- adsorbed (CH3)2NNH2 splitting into adsorbed N(CH3)2 and NH2 on Mo(110) predosed with 2.3 (EtCp) per nm², 1.75 nm² cell: rev-vdW-DF2 (remark: this method missed its lab check on clean surfaces' barriers; any barrier to entering the layer is left out) energy of the transition state relative to the gas-phase reactant -0.48 eV
- dissociation of adsorbed CH3OH into adsorbed CH2OH and H on F-precovered Rh(111) (11.9 F atoms per nm²), 1.01 nm² cell: rev-vdW-DF2 (remark: this method missed its lab check on clean surfaces' barriers; the barrier may be too high, as the path starts above the reactants' lowest state; any barrier to entering the layer is left out; only an estimate, as no saddle converged) energy of the transition state relative to the gas-phase reactant 0.09 eV
- the reaction CH3CH2I* → C2H5* + I* on Ru(0001) precovered with 2.9 PF3 per nm², 1.02 nm² cell: RPBE//rev-vdW-DF2 (remark: any barrier to entering the layer is left out) energy of the transition state relative to the gas-phase reactant 0.43 eV
- the reaction Ni(EtCp)2* → Ni(EtCp)* + (EtCp)* on Ni/Si-terminated NiSi(111) precovered with 2.6 H per nm², 1.54 nm² cell: RPBE//rev-vdW-DF2 (remark: any barrier to entering the layer is left out; DFT didn't follow the whole path) energy of the transition state relative to the gas-phase reactant 1.49 eV
- the reaction Co(iPr-amd)2* → Co(CH3CH(CH2)NC(CH3)NCH(CH3)CH3)(iPr-amd)* + H* on Co/Si-terminated CoSi(100) precovered with 14.1 Si per nm², 1.56 nm² cell, iPr-amd: N,N'-diisopropylacetamidinate: RPBE//rev-vdW-DF2 (remark: the surface itself rearranges; DFT didn't follow the whole path; may be bound too weakly, as this method favours another spin) energy of the transition state relative to the gas-phase reactant 2.88 eV
- reaction Ir(CH2CHCHCH2)(Cp)* → Ir(CH2CHCCH2)(Cp)* + H* on Ir(111) precovered with 5.6 NH per nm², 1.61 nm² cell: optB88-vdW//rev-vdW-DF2 (remark: the same calculation in rev-vdW-DF2 missed its lab check on clean surfaces' barriers; the layer has a lower arrangement that the search missed; counts from the reactant's rearranged layer; the top may be too high, as its layer is in a higher form than the reactant's; the search may have missed a lower arrangement of the layer; any barrier to entering the layer is left out) energy of the transition state relative to the gas-phase reactant 0.17 eV
- the reaction SiH2I2* → SiH2I* + I* on Si-terminated tetragonal MoSi2(112) precovered with 9.7 CO per nm², 1.24 nm² cell: rev-vdW-DF2 (remark: this method missed its lab check on clean surfaces' barriers; the layer has a lower arrangement that the search missed; the barrier may be too high, as the path starts above the reactants' lowest state; the surface itself rearranges; counts from the reactant's rearranged layer; the top may be too high, as its layer is in a higher form than the reactant's; may include a further rebuilding of the surface) energy of the transition state relative to the gas-phase reactant 1.41 eV
- the reaction Co(tmeda)Cl2* → Co(CH3N(CH3)CH2CHN(CH3)CH3)Cl2* + H* on Si-terminated CoSi2(111) precovered with 5.4 CH3 per nm², 1.49 nm² cell, tmeda: tetramethylethylenediamine: RPBE//rev-vdW-DF2 (remark: the surface itself rearranges; any barrier to entering the layer is left out; only an estimate, as no saddle converged) energy of the transition state relative to the gas-phase reactant 1.69 eV